r²SCAN+rVV10 run on distorted form of the adsorbate-free c-TaN(100) surface, S atom (bonded to H and C, and to Ta of the surface) of intact adsorbed MeSH, surface coverage 0.65 nm⁻² (remark: the thin slab distorts; the surface is metastable, as it has a lower form) finished: sulfur–hydrogen bond length = 1.36 Å, sulfur–carbon bond length = 1.81 Å, S(adsorbate)-Ta(surface) bond distance = 2.62 Å, height above the topmost non-hydrogen atom of the adsorbate-free surface = 2.0 Å